Computed values

Q: What does MEAM (force field) give for trigonal Al3Pt2 (space group P-3m1) (ε_[0001] = +1.2%, uniaxial)?
A: The energy relative to the unstrained cell is 1.710 meV/atom and the uniaxial stress, positive in tension is 2.750 GPa.

Task: estimate the rev-vdW-DF2 result for rhombohedral diarsenic trioxide (space group R3m) (ε_[1-100] = -3%, uniaxial) (remark: doubtful: it relaxed to a cell whose proportions differ from the given one's by over 8%).
Answer: energy relative to the unstrained cell 5.966 meV/atom and uniaxial stress, positive in tension -3.364 GPa

Q: What does Tersoff (force field) give for monoclinic Si2C3 (space group C2/m) (+2% [100] uniaxial strain, lateral dimensions fixed) (remark: doubtful: it relaxed to a cell whose proportions differ from the given one's by over 8%)?
A: The energy relative to the unstrained cell is 7.883 meV/atom and the uniaxial stress, positive in tension is 10.89 GPa.

Task: estimate the MACE-MPA-0 (machine-learned potential) result for hexagonal SnAl3IrY3Ge (space group P-6) (ε_[11-20] = +1.5%, uniaxial).
Answer: energy relative to the unstrained cell 1.278 meV/atom and uniaxial stress, positive in tension 1.293 GPa

Q: What does PET-OMat-S (machine-learned potential) give for monoclinic Zn2Cd4S3Te3 (space group Cm) (-1% (001) biaxial strain)?
A: The energy relative to the unstrained cell is 1.648 meV/atom and the mean in-plane stress, positive in tension is -0.926 GPa.

Task: estimate the MACE-MPA-0+D3(BJ) (machine-learned potential) result for cubic monosilane (space group I-43m) (-1.6% (111) biaxial strain).
Answer: energy relative to the unstrained cell 0.242 meV/atom and mean in-plane stress, positive in tension -0.206 GPa

Q: What does r2SCAN give for tetragonal GaAuCu2Se4 (space group I-42m) (+1% (100) biaxial strain)?
A: The energy relative to the unstrained cell is 0.331 meV/atom and the mean in-plane stress, positive in tension is 0.293 GPa.

Q: What does HSE06 give for Ni2Cu3 (space group Immm) (+2% biaxial strain in the (100) plane) (remark: doubtful)?
A: The energy relative to the unstrained cell is 5.987 meV/atom and the mean in-plane stress, positive in tension is 3.993 GPa.

Task: estimate the PET-MAD-S 1.6 (machine-learned potential) result for rhombohedral WMoBa6O12 (space group R-3) (+1% (10-10) biaxial strain).
Answer: energy relative to the unstrained cell 1.437 meV/atom and mean in-plane stress, positive in tension 1.263 GPa

Q: What does r2SCAN give for monoclinic AlWO4 (space group C2/m) (+1.2% (001) biaxial strain)?
A: The energy relative to the unstrained cell is 3.646 meV/atom and the mean in-plane stress, positive in tension is 5.112 GPa.

Q: What does PET-OMat-S (machine-learned potential) give for orthorhombic MnCrSb2O8 (space group Cmmm) (strained +0.75% in shear between [010] and [100])?
A: The energy relative to the unstrained cell is 0.063 meV/atom and the shear stress is 0.225 GPa.

Task: estimate the r2SCAN result for trigonal GeSi2 (space group P-3m1) (+2.4% (0001) biaxial strain, out-of-plane dimension fixed).
Answer: energy relative to the unstrained cell 16.21 meV/atom and mean in-plane stress, positive in tension 5.050 GPa

Q: What does SevenNet-0+D3(BJ) (machine-learned potential) give for Cu6V2S4TeSe3 (space group Cm) (-0.5% biaxial strain in the (001) plane)?
A: The energy relative to the unstrained cell is 0.187 meV/atom and the mean in-plane stress, positive in tension is -0.306 GPa.

Q: What does GFN1-xTB (tight binding) give for cubic wolfram (space group Fd-3m) (+1.5% (001) biaxial strain)?
A: The energy relative to the unstrained cell is 4.518 meV/atom and the mean in-plane stress, positive in tension is 2.224 GPa.

Q: What does r2SCAN give for rhombohedral Zn3HgS2Se2 (space group R3m) (+2% (0001) biaxial strain)?
A: The energy relative to the unstrained cell is 6.405 meV/atom and the mean in-plane stress, positive in tension is 2.255 GPa.

Task: estimate the PET-OMat-S (machine-learned potential) result for orthorhombic NiCoFe2Mn (space group Fmm2) (ε_[010] = +1%, uniaxial).
Answer: energy relative to the unstrained cell 0.354 meV/atom and uniaxial stress, positive in tension 1.056 GPa

Task: estimate the EAM (force field) result for monoclinic FeCo (space group C2/m) (+3% (001) biaxial strain, out-of-plane dimension fixed).
Answer: energy relative to the unstrained cell 19.30 meV/atom and mean in-plane stress, positive in tension 8.452 GPa

Q: What does r2SCAN give for hexagonal silver aluminum oxide (space group P63/mmc) (strained +3.6% in shear between [11-20] and [1-100])?
A: The energy relative to the unstrained cell is 5.121 meV/atom and the shear stress is 4.134 GPa.

Task: estimate the r2SCAN result for Mg2Mo4NiRh5 (space group I4/mmm) (+1% biaxial strain in the (001) plane) (remark: doubtful).
Answer: energy relative to the unstrained cell 2.891 meV/atom

Q: What does MACE-MPA-0 (machine-learned potential) give for tetragonal Sn4Ti5Hf (space group P4/m) (+1.5% (001) biaxial strain)?
A: The energy relative to the unstrained cell is 3.475 meV/atom and the mean in-plane stress, positive in tension is 1.806 GPa.

Q: What does PBEsol give for orthorhombic AgSbSe (space group Pnma) (+1.6% [001] uniaxial strain, lateral dimensions fixed)?
A: The energy relative to the unstrained cell is 1.356 meV/atom and the uniaxial stress, positive in tension is 0.974 GPa.

Q: What does PET-OMat-S (machine-learned potential) give for rhombohedral perovskite potassium niobium oxide (+2% (10-10) biaxial strain, out-of-plane dimension fixed)?
A: The energy relative to the unstrained cell is 7.146 meV/atom and the mean in-plane stress, positive in tension is 3.824 GPa.

Task: estimate the MACE-MPA-0 (machine-learned potential) result for triclinic Zn3P2O8 (space group P-1) (-2.25% [010] uniaxial strain, lateral dimensions fixed).
Answer: energy relative to the unstrained cell 2.364 meV/atom and uniaxial stress, positive in tension -2.876 GPa

Q: What does GFN1-xTB (tight binding) give for Ge3Si3C2 (space group Pmm2) (-2.4% uniaxial strain along [001])?
A: The energy relative to the unstrained cell is 3.394 meV/atom and the uniaxial stress, positive in tension is -2.789 GPa.

Q: What does r2SCAN give for tetragonal Ni6SiGe (space group P4/mmm) (+2% [100] uniaxial strain, lateral dimensions fixed)?
A: The energy relative to the unstrained cell is 4.273 meV/atom and the uniaxial stress, positive in tension is 6.446 GPa.

Task: estimate the PBEsol result for In5N2As2Sb (space group R3m) (-2% uniaxial strain along [0001]).
Answer: energy relative to the unstrained cell 3.148 meV/atom and uniaxial stress, positive in tension -2.119 GPa

Task: estimate the PET-OMat-S (machine-learned potential) result for cubic InPt4Ce (space group F-43m) (+2% (001) biaxial strain, out-of-plane dimension fixed).
Answer: energy relative to the unstrained cell 14.68 meV/atom and mean in-plane stress, positive in tension 5.923 GPa

Q: What does TM give for tetragonal Al4GaN2P3 (space group I-4m2) (ε_[001] = +1%, uniaxial)?
A: The energy relative to the unstrained cell is 0.370 meV/atom and the uniaxial stress, positive in tension is 0.759 GPa.

Task: estimate the BEEF-vdW result for ZnSnSb2 (space group I-42d) (+3% uniaxial strain along [100], other dimensions held).
Answer: energy relative to the unstrained cell 4.943 meV/atom and uniaxial stress, positive in tension 1.609 GPa

Task: estimate the MACE-MPA-0 (machine-learned potential) result for hexagonal Al3Ir2RuSc3 (space group P-62m) (-3.6% [0001] uniaxial strain, lateral dimensions fixed).
Answer: energy relative to the unstrained cell 14.12 meV/atom and uniaxial stress, positive in tension -7.998 GPa

Q: What does PET-OMat-S (machine-learned potential) give for orthorhombic Ga3Hf2 (space group Cmcm) (ε_[010] = +1.5%, uniaxial)?
A: The energy relative to the unstrained cell is 1.143 meV/atom and the uniaxial stress, positive in tension is 1.642 GPa.

Q: What does SevenNet-0+D3(BJ) (machine-learned potential) give for trigonal ZnCd3S3Te (space group P3m1) (ε_[11-20] = -1%, uniaxial)?
A: The energy relative to the unstrained cell is -0.114 meV/atom and the uniaxial stress, positive in tension is -0.187 GPa.